SevenNet-0 (machine-learned potential) run on BaKAuF6 (C2), on the lattice of BaAgAuF6 finished: minimum optical phonon frequency ω_min at the Γ point (imaginary modes negative) = -40.63 cm-1
r²SCAN+SOC run on ordered YGa1.5Al1.5 (Pmmm, No. 47) finished: density of states within about 0.2 eV of the Fermi energy = 0.364 states/eV per atom
TM run on AlGa2P2Sb (I-4m2, No. 119), at 1.5 GPa (remark: doubtful: the cell isn't fully relaxed) finished: cell volume per atom = 22.1 Å3/atom
r2SCAN meta-GGA run on ordered Ga0.75Al0.25As0.5Sb0.5 (P3m1, No. 156) finished: C44 = 31.00 GPa, Poisson's ratio (Hill) = 0.246, empirically estimated Vickers hardness = 5.672 GPa, speed of sound (longitudinal, polycrystalline) = 4.692 km s⁻¹, shear sound speed (polycrystalline) = 2.723 km s⁻¹, Debye temperature from elastic constants = 304.5 K
DFT (PBEsol) run on Ni3Si (Pm-3m, No. 221) finished: cell volume per atom = 10.4 Å3/atom
HSE06 hybrid DFT run on HfRu2Sb2 (I4/mmm) finished: minimum optical phonon frequency ω_min at the Γ point (imaginary modes negative) = 28.11 cm-1
evGW0@r²SCAN run on ScInCu2O4 (C2/m, No. 12), on the lattice of Cu2InAlO4 finished: computed band gap = 2.92 eV
DFT (PBEsol) run on SrRbCO3F (P-6m2, No. 187), +1% biaxial strain in the (10-10) plane finished: minimum optical phonon frequency ω_min at the Γ point (imaginary modes negative) = 79.30 cm-1, ε∞ (isotropic average) = 2.434, orientationally averaged refractive index in the long-wavelength limit = 1.560
r2SCAN meta-GGA run on Zn2MgF6 (P-31m, No. 162) finished: εs = 6.8
PET-MAD-S 1.6 (machine-learned potential) run on Ba2Ag2AsP (P-6m2) finished: C44 = 30.82 GPa, Poisson's ratio (Hill) = 0.232, speed of sound (longitudinal, polycrystalline) = 4.008 km s⁻¹, shear sound speed (polycrystalline) = 2.368 km s⁻¹, Debye temperature from elastic constants = 260.5 K
SCAN run on theta-MnN (I4/mmm) finished: computed band gap = 0.00 eV
optPBE-vdW run on V2AlC MAX phase (P63/mmc), -1% biaxial strain in the (10-10) plane finished: density of states within about 0.2 eV of the Fermi energy = 0.583 states/eV per atom, energy relative to the unstrained structure = 2.884 meV per atom, mean in-plane stress (negative in compression) = -3.807 GPa
HSE06+D3(BJ) run on ordered Ge0.5Si0.5C (P-6m2, No. 187), at 4.5 GPa finished: computed smallest direct gap = 2.259 eV
HSE06 hybrid DFT run on Ag2MgBa3 (P4/mmm, No. 123) finished: C33 = 33.43 GPa, C44 = 12.46 GPa, Poisson's ratio (Hill) = 0.238, speed of sound (longitudinal, polycrystalline) = 2.698 km s⁻¹, shear sound speed (polycrystalline) = 1.582 km s⁻¹, Debye temperature from elastic constants = 155.8 K
r2SCAN meta-GGA run on ordered CdAs1.25P0.75 (P2, No. 3) finished: formation energy per atom = -0.14 eV per atom
rVV10 run on ordered ZrS0.5Se0.5Te (R3m, No. 160) (remark: doubtful: the gap is so narrow that the bands may be inverted) finished: CBM effective mass = 0.92 m_0